At the DD-RSH-CAM level, Pd on Cd's site in wurtzite CdSe (P63mc) shows a d_min(Pd–Se), q = +1 of 2.49 Å, a distance of the Pd atom from the lattice site, charge +1 of 0.02 Å, a d_min(Pd–Se), q = 0 of 2.53 Å, a distance of the Pd atom from the lattice site, charge 0 of 0.13 Å, a d_min(Pd–Se), q = -1 of 2.53 Å and a distance of the Pd atom from the lattice site, charge -1 of 0.30 Å.